{"formula": "SnSiGe2", "sg": "P3m1", "case": "Sc substituting for Sn, 1 in 9", "xc": "LDA", "remark": "doubtful", "substitutional energy [eV]": 0.84}
{"formula": "Bi2TeSe", "sg": "P3m1", "case": "I substituting for Se (site 1 of 3), 1 in 9", "xc": "PET-OMat-S (machine-learned potential)", "remark": "doubtful: it includes the strain energy of another functional's geometry", "substitutional energy [eV]": 0.18}
{"formula": "Ta4NbC5", "sg": "C2/m", "case": "Ti substituting for Ta (site 2 of 2), 1 in 12", "xc": "PBEsol", "substitutional energy [eV]": -0.86}
{"formula": "GeSi3", "sg": "P-4m2", "case": "B substituting for Si (next to 4 Si), 1 in 24", "xc": "PBEsol", "remark": "doubtful", "substitutional energy [eV]": 0.53}
{"formula": "tetragonal CsF₂H", "sg": "I4/mcm", "case": "K_Cs, 1 in every 8 substituted", "xc": "PBE", "substitutional energy [eV]": 0.12}
{"formula": "GeMgN₂", "sg": "P3m1", "case": "Al_Ge, 1 in every 9 substituted", "xc": "PBE", "substitutional energy [eV]": -1.51}
{"formula": "CIY", "case": "Sc_Y in a sheet, 1 in every 8 substituted", "xc": "PBE", "substitutional energy [eV]": 0.47}
{"formula": "Zr2CSe", "sg": "R-3m", "case": "W substituting for Zr, 1 in 14", "xc": "PBEsol", "substitutional energy [eV]": 2.59}
{"formula": "2H-MoS₂", "sg": "P6₃/mmc", "case": "Fe_Mo, 1 in every 8 substituted", "xc": "MACE-MPA-0+D3(BJ) (machine-learned potential)", "substitutional energy [eV]": 2.36}
{"formula": "WMo2ReS8", "sg": "Pmm2", "case": "Bi substituting for Mo (site 2 of 2), 1 in 4", "xc": "PBE", "remark": "doubtful: it includes the strain energy of another functional's geometry", "substitutional energy [eV]": 6.04}
{"formula": "NbS₄Sb", "sg": "P6̄m2", "case": "P_S (next to 3 Sb), 1 in every 16 substituted", "xc": "PBE+D3(BJ)", "substitutional energy [eV]": 0.98}
{"formula": "orthorhombic Ca2Si", "sg": "Pnma", "case": "Na substituting for Ca (4-fold site), 1 in 16", "xc": "PBEsol", "substitutional energy [eV]": 1.15}
{"formula": "ordered ZnSe₀.₅Te₀.₅", "sg": "P4̄m2", "case": "Bi_Te, 1 in every 8 substituted", "xc": "PBEsol", "substitutional energy [eV]": 2.06}
{"formula": "yttrium scandium aluminum nitride YScAlN₃", "sg": "P3m1", "case": "S_N (next to 3 Sc and 3 Y), 1 in every 12 substituted", "xc": "PBEsol", "remark": "doubtful: it includes the strain energy of another functional's geometry", "substitutional energy [eV]": 1.51}
{"formula": "NaAuF4", "sg": "I4/mcm", "case": "Sn substituting for Au, 1 in 4", "xc": "MACE-MPA-0 (machine-learned potential)", "substitutional energy [eV]": -5.37}
{"formula": "Li2Fe2PAs", "sg": "P4mm", "case": "Se substituting for P, 1 in 4", "xc": "PBEsol", "remark": "doubtful: it includes the strain energy of another functional's geometry", "substitutional energy [eV]": 0.58}
{"formula": "cubic GaP", "case": "Te_P, 1 in every 16 substituted", "xc": "MACE-MPA-0 (machine-learned potential)", "substitutional energy [eV]": 0.41}
{"formula": "LiCa3MgB3N6", "sg": "R-3m", "case": "C substituting for N, 1 in 12", "xc": "PBEsol", "substitutional energy [eV]": 4.33}
{"formula": "Ge₉Si₂Sn", "sg": "P3m1", "case": "Ga_Sn, 1 in every 4 substituted", "xc": "WC", "remark": "doubtful: it includes the strain energy of another functional's geometry", "substitutional energy [eV]": -0.41}
{"formula": "CsBi2", "sg": "Fd-3m", "case": "Pb substituting for Bi, 1 in 16", "xc": "PBEsol", "substitutional energy [eV]": 0.13}
{"formula": "Ti5C2N3", "sg": "C2/m", "case": "V substituting for Ti (next to 4 C and 2 N), 1 in 15", "xc": "PET-OMat-S (machine-learned potential)", "substitutional energy [eV]": 1.11}
{"formula": "scandium zinc indium oxide ScZnInO₄", "sg": "R3m", "case": "Au_Zn, 1 in every 4 substituted", "xc": "PBEsol", "substitutional energy [eV]": 4.34}
{"formula": "ordered PtNiSi₀.₅Ge₁.₅", "sg": "Pm", "case": "Pb_Pt (next to 5 Ge, 4 Ni and 1 Si), 1 in every 8 substituted", "xc": "optB88-vdW", "remark": "doubtful: it includes the strain energy of another functional's geometry", "substitutional energy [eV]": 4.12}
{"formula": "lithium barium fluoride LiBaF₃", "sg": "Pm3̄m", "case": "Co_Li, 1 in every 8 substituted", "xc": "PBEsol", "remark": "doubtful", "substitutional energy [eV]": 5.74}